Calculated properties

crystal & space group & system & functional & remark & isotropic ⁶⁹Ga hyperfine coupling a [MHz] & axial ⁶⁹Ga hyperfine coupling b (A∥ = a + 2b) [MHz] \\
\hline
wurtzite GaN & P63mc & Mo on Ga's site, charge +1, spin 1, about C3v symmetry, nucleus: Ga with 4 N at 1.94 to 1.98 Å, 3.27 Å from the atom with the most spin, mean of 3 alike & PBEsol on HSE06 geometries & the isotropic part lacks core polarization & 41.4 & 2.38 \\